Simulation summary

the aqueous equilibrium [Ru(C3H4N2)(H2O)5]³⁺ ⇌ [Ru(C3H4N2)(OH)(H2O)4]²⁺ + H⁺, ligand, in any protonation state: imidazole by PBE0-D3(BJ)/SMD//B3LYP-D4 with no outer waters and a literature proton hydration energy (remark: the same calculation in ωB97M-V/SMD missed its lab check; the method's mean absolute error on like measurements is 4.1 log units) -> acid dissociation constant (pKa) at 25 °C -4.9
aqueous-phase deprotonation [Hf(OH)2(H2O)6]²⁺ → [Hf(OH)3(H2O)4]⁺ + H⁺ + H2O by LC-ωPBE-D3(BJ)/SMD//B3LYP-D4 with no outer waters and a literature proton hydration energy (remark: the same calculation in ωB97M-V/SMD missed its lab check; the method's mean absolute error on like measurements is 4.1 log units) -> acid dissociation constant (pKa) at 25 °C 0.1
the aqueous equilibrium [PdCl2(H2O)2] ⇌ [PdCl2(OH)(H2O)]⁻ + H⁺ by LC-ωPBE-D3(BJ)/SMD//B3LYP-D4 with no outer waters and a literature proton hydration energy (remark: the same calculation in ωB97M-V/SMD missed its lab check; the method's mean absolute error on like measurements is 4.1 log units) -> acid dissociation constant (pKa) at 25 °C 7.8
aqueous equilibrium [SiF(OH)4]⁻ ⇌ [SiO2F(OH)]²⁻ + H2O + H⁺ by r2SCAN-D4/SMD//B3LYP-D4 with no outer waters and a literature proton hydration energy (remark: the same calculation in ωB97M-V/SMD missed its lab check; the method's mean absolute error on like measurements is 4.0 log units) -> acid dissociation constant (pKa) at 25 °C 23.3
dissociation of H3P2O7⁻ into H⁺ and H2P2O7²⁻ in water, ligand, in any protonation state: pyrophosphate by LC-ωPBE-D3(BJ)/SMD//B3LYP-D4 with no outer waters and a literature proton hydration energy (remark: the same calculation in ωB97M-V/SMD missed its lab check; the method's mean absolute error on like measurements is 3.8 log units) -> acid dissociation constant (pKa) at 25 °C 3.0
the aqueous equilibrium [SbCl(OH)2] + H2O ⇌ [SbCl(OH)3]⁻ + H⁺ by ωB97M-V/SMD//B3LYP-D4 with no outer waters and a literature proton hydration energy (remark: this method missed its lab check; the method's mean absolute error on like measurements is 4.1 log units) -> acid dissociation constant (pKa) at 25 °C 4.2, ΔrG° at 25 °C 23.9 kJ mol⁻¹
the aqueous equilibrium [Ta(C4H4O6)(OH)3(H2O)] ⇌ [Ta(C4H3O6)(OH)3]⁻ + H2O + H⁺, ligand, in any protonation state: L-tartrate by PBE0-D3(BJ)/SMD//B3LYP-D4 with 12 explicit outer waters (remark: the same calculation in ωB97M-V/SMD missed its lab check; the method's mean absolute error on like measurements is 2.2 log units) -> acid dissociation constant (pKa) at 25 °C -1.8
conversion of [Hf(C2O4)(OH)2(H2O)3] to [Hf(C2O4)(OH)3(H2O)]⁻ in water by H⁺ dissociation coupled with H2O elimination, ligand, in any protonation state: oxalate by ωB97M-V/SMD//B3LYP-D4 with 12 explicit outer waters plus a DLPNO-CCSD(T) correction found without them (remark: the same calculation in ωB97M-V/SMD missed its lab check; the method's mean absolute error on like measurements is 1.9 log units) -> acid dissociation constant (pKa) at 25 °C 7.0
deprotonation of [Cu(OH)3(H2O)] to [Cu(OH)4]⁻ and H⁺ in aqueous solution by PBE0-D3(BJ)/SMD//B3LYP-D4 with 12 explicit outer waters (remark: the same calculation in ωB97M-V/SMD missed its lab check; the method's mean absolute error on like measurements is 2.2 log units) -> acid dissociation constant (pKa) at 25 °C 4.2
deprotonation of [TaF(OH)4(H2O)] to [TaF(OH)5]⁻ and H⁺ in aqueous solution by PBE0-D3(BJ)/SMD//B3LYP-D4 with no outer waters and a literature proton hydration energy (remark: the same calculation in ωB97M-V/SMD missed its lab check; the method's mean absolute error on like measurements is 4.1 log units) -> acid dissociation constant (pKa) at 25 °C 6.4
aqueous-phase deprotonation [Mn(H2O)6]³⁺ → [Mn(OH)(H2O)5]²⁺ + H⁺ by r2SCAN-D4/SMD//B3LYP-D4 with no outer waters and a literature proton hydration energy (remark: the same calculation in ωB97M-V/SMD missed its lab check; the method's mean absolute error on like measurements is 4.0 log units) -> acid dissociation constant (pKa) at 25 °C -13.6
deprotonation of [WO2Cl2(H2O)2] to [WO2Cl2(OH)(H2O)]⁻ and H⁺ in aqueous solution by LC-ωPBE-D3(BJ)/SMD//B3LYP-D4 with no outer waters and a literature proton hydration energy (remark: the same calculation in ωB97M-V/SMD missed its lab check; the method's mean absolute error on like measurements is 4.1 log units) -> acid dissociation constant (pKa) at 25 °C -1.7